Calculated properties

With PW6B95-D3(BJ)//ωB97X-D3(BJ), we obtain for the product complex of the gas-phase protolysis Ni(CH2CHCH2)Cp + HI → NiCpI + CH3CHCH2 (2S+1 = 1) (remark: not checked against measurements) an enthalpy at 298 K with respect to the infinitely separated reactants of -122.4 kJ/mol. With r2SCAN-D4//ωB97X-D3(BJ), we obtain for the pre-reaction adduct of CH3CH2OH with the OSiH2OSiH2 ring en route to CH3CH2OSiH2OSiH2OH in the gas phase (singlet; second reactant: a molecular model of a siloxane ring of two Si; surface modeled: silica) (remark: not checked against measurements) an enthalpy at 298 K with respect to the infinitely separated reactants of -32.8 kJ/mol. With ωB97M-V//ωB97X-D3(BJ), we obtain for the reactant complex (RC) for the ligand-exchange reaction AlH(CH3)2 + Zn(C2H5)2 → Al(C2H5)(CH3)2 + ZnH(C2H5) in the gas phase (2S+1 = 1) (remark: not checked against measurements) an enthalpy at 298 K with respect to the infinitely separated reactants of -40.1 kJ/mol. With ωB97M-V//ωB97X-D3(BJ), we obtain for an intermediate of the gas-phase reaction Hf(CH3O)(MeCp)2(CH3) + Si(NH2)4 → Hf(MeCp)2(CH3)(NH2) + Si(NH2)3(OCH3) (singlet, with both the old and the new bonds; second reactant: a molecular model of an amino group; surface modeled: silicon nitride) (remark: not checked against measurements) an enthalpy at 298 K with respect to the infinitely separated reactants of -15.0 kJ/mol.